Calculated properties

formula & space group & method & result & observed \\
\hline
orthorhombic CaHfO3 & Pnma & r2SCAN meta-GGA & average sound velocity vm 4.22 km/s; maximum speed of sound in any direction 6.86 km/s; minimum acoustic velocity v_min over all propagation directions 3.58 km/s; acoustic impedance Z (polycrystal) 46.1 MRayl; amorphous limit of the lattice thermal conductivity at 300 K from the Cahill model 1.20 W/m-K & - \\
chalcopyrite MgSnP₂ & - & a calculation of effective masses (r2SCAN on HSE06's structure, without spin-orbit coupling) & conduction-band density of states effective mass 0.18 m₀; valence-band DOS effective mass 0.79 m₀; direction-averaged hole mass 0.62 m₀; minimum CB to CB+1 separation ΔE_min around the CBM 0.12 eV; lightest principal electron mass 0.19 m₀; largest principal value of the conduction-band effective mass tensor 0.19 m₀ & - \\
tetragonal RbInTe₂ & I4/mcm & r2SCAN's bands fitted to HSE06's (with spin-orbit coupling) & SOC-included HSE06 gap of the input bands 1.58 eV & - \\
quadruple perovskite LaCu₃Cr₄O₁₂ & - & r2SCAN+U, from the elastic constants & longitudinal elastic wave velocity of the polycrystalline aggregate 7.91 km/s; vt (polycrystal) 4.46 km/s; Debye characteristic temperature from elastic data 690 K & - \\
rhombohedral ordered SrSe₀.₅S₀.₅ & R3̄m & Boltzmann equation in r2SCAN+rVV10 & relative coherence contribution to the lattice thermal conductivity at 300 K (BTE, r2SCAN) 0.90 %; ratio of κL in the most conductive direction to that in the least conductive at 300 K (Boltzmann transport, r²SCAN) 1.03; smallest principal value of the lattice thermal conductivity tensor at 300 K from the Boltzmann transport equation with r²SCAN 8.29 W/m-K; mean fractional phonon linewidth at T = 300 K from r²SCAN Boltzmann transport calculations 0.92 %; isotropically averaged lattice contribution to the thermal conductivity at 300 K (vdW-corrected r2SCAN) 8.37 W/m-K & - \\
olivine-type Mg₂GeSe₄ & - & r2SCAN+rVV10 & shear modulus 26 GPa; E 67 GPa & - \\
inverse trirutile Cr₂WO₆ & P4₂/mnm & r2SCAN+U & ρ 6.81 g/cm3; energy above the convex hull of competing phases -19 meV atom⁻¹ & density 6680 kg/m³ \\
rhombohedral Gd₃ScO₆ & R3̄ & r2SCAN meta-GGA & shear modulus 62 GPa; E 163 GPa & - \\
orthorhombic Cs₂Al₂As₂O₇ & Imm2 & HSE06 hybrid DFT & calculated band gap 4.9 eV & - \\
orthorhombic carbon diselenide & Cmce & BSE on r2SCAN & linear dichroism in C K-edge XAS 9.90 Mb; redshift of the first carbon K-edge peak from the conduction band onset by the Bethe-Salpeter equation 3.1 eV & - \\
Zr3Rh5 & Cmcm & r2SCAN meta-GGA & hyperbolic window width ΔE 0.00 eV; CIELAB chroma 2; perceptual lightness L* 77.6; a* 2; colour coordinate b* -1; smallest eigenvalue of the plasma frequency tensor 2.69 eV & - \\
(111) tetragonal MgIn₂Bi surface & P4/mmm & r2SCAN+rVV10 & E_vac − EF 3.9 eV & - \\